Calculated properties

Calculations on YCo9Si2 (I41/amd) with r2SCAN meta-GGA yield a Co–Co nearest-neighbor distance of 2.32 Å, a dNN(Co–Si) of 2.35 Å and a dNN(Y–Co) of 3.04 Å.

With r2SCAN+U, we obtain for CrSrRbO4 (P2_1/m) a Curie–Weiss θ of 2.6 K.

Calculations on AlCu8Si2 (Immm) with r2SCAN meta-GGA yield a CIELAB lightness L* of 80, a redness (a*) of 4, a yellowness (b*) of 5 and a chroma (C*ab) of 7.

With r2SCAN meta-GGA, we obtain for In12ScLa3 (P4/mmm) a V/N of 26 Å^3/atom.

With r2SCAN meta-GGA, we obtain for TlInF6 (P-31c) an average Tl Bader charge of 2.01 e, an average In Bader charge of 2.23 e and an average F Bader charge of -0.71 e.

With r2SCAN meta-GGA, we obtain for ZnCN2 (R-3m) an elastic stiffness C11 of 161 GPa, an elastic stiffness C12 of 72.0 GPa, an elastic stiffness C13 of 83.0 GPa, an elastic stiffness C33 of 421 GPa, an elastic stiffness C44 of 10.6 GPa and an elastic stiffness C14 of 0.3 GPa.

With r2SCAN meta-GGA, we obtain for Al6Zn2Sr (P4/mmm) a magnitude of the Zn quadrupole coupling constant of 7.95 MHz and a highest NQR transition frequency for Zn of 2.38 MHz.

Calculations on C4H12I5N (C2/c) with r2SCAN+rVV10 shifted to the HSE06 gap yield a long-wavelength index of refraction of 2.51, an ion-clamped dielectric constant of 6.31, a refractive index at 589 nm of 4.72, a Δn (long-wavelength limit) of 1.138, a Δn(589 nm) of 3.925 and a direct-transition absorption onset at α = 1 × 10⁴ cm⁻¹ of 1.95 eV.

With r2SCAN+rVV10, we obtain for Sr2GeBr6 (P2_1/c) an E_hull of 11 meV atom⁻¹, a cohesive energy Ec of 3.66 eV/atom and a crystal density of 4.42 g/cc.

With r2SCAN meta-GGA, we obtain for Rh2CuSb (Fm-3m) a Rh 4d electron count per atom (filled states) of 8.6, a band center ε_4d − EF of occupied Rh states of -3.00 eV, a Cu 3d electron count per atom (filled states) of 9.8, a band center ε_3d − EF of occupied Cu states of -2.81 eV, a Sb 5s electron count per atom (filled states) of 1.5 and a band center ε_5s − EF of occupied Sb states of -11.36 eV.

Calculations on Pa2AsN2 (P-3m1) with r2SCAN meta-GGA yield a Drude plasma frequency of 1.07 eV, a root mean square (RMS) electron velocity on the Fermi surface of 1.56 ×10⁵ m/s, a ρλ of 70.6 ×10⁻¹⁶ Ω m², a minimum plasma frequency of 0.82 eV, a largest principal value of ωp of 1.45 eV and a best-axis ρλ of 40.0 ×10⁻¹⁶ Ω m².

Calculations on MnCd3Te4 (Pmm2) with r2SCAN+rVV10 yield an electron density-of-states effective mass of 0.18 m0, a conduction-band effective DOS at 300 K of 1.8e+18 cm⁻³, an energy difference from the first conduction band to the next with the same spin of 0.57 eV, a mh* of 0.84 m0, a hole DOS effective mass of 1.6 m0 and a valence band effective density of states Nv at 300 K of 5e+19 cm⁻³.

With r2SCAN meta-GGA, we obtain for SrAu5Ga2 (Immm) an unscreened Drude plasma energy of 5.35 eV, a smallest principal value of unscreened ħω_p of 4.74 eV, a lowest bulk plasmon energy of 11.47 eV, a −Re(ε)/Im(ε) at a wavelength of 633 nm of 0.74, an opaque-surface solar absorptance α_sol of 29 % and a daylight transmittance of a 10 nm film of 27 %.

Calculations on ThPdTe2 (P3m1) with HSE06 hybrid DFT yield a calculated minimum vertical gap between the valence and conduction bands of 1.87 eV, a calculated band gap with SOC of 1.19 eV and a calculated Eg^dir (with SOC) of 1.83 eV.

With r2SCAN+rVV10, we obtain for C15H14O2 (P-1) a V/N of 9 Å^3/atom.

With r2SCAN+rVV10, we obtain for Bi2Mn2Ba2O (P6_3/mmc) a ratio of bulk to shear moduli (K/G) of 1.64, a longitudinal sound velocity of 3.44 km s⁻¹, a speed of sound (transverse waves) of 1.99 km s⁻¹, a Debye sound velocity vD of 2.21 km s⁻¹, a Debye temperature TD of 216 K and a glass limit of κ_lat of 0.44 W m-1 K-1.